Computed values

CrFeO3 (space group R3c), -1% biaxial strain in the (0001) plane / rigid-ion Morse (force field) / volume: 9.6 Å³ per atom